formula & space group & system & theory & remark & result \\
\hline
YLu$_{2}$Sc$_{3}$Pd$_{6}$ & Immm, No. 71 & uniaxial strain ε = +1% along [001] & PET-OMat-S (machine-learned potential) & - & strain energy per atom 0.509 meV atom⁻¹; uniaxial stress (tension positive) 0.828 GPa \\
ordered MgGeSb$_{1.5}$P$_{0.5}$ & C2, No. 5 & - & HSE & doubtful & effective mass of electrons 0.11 m_0 \\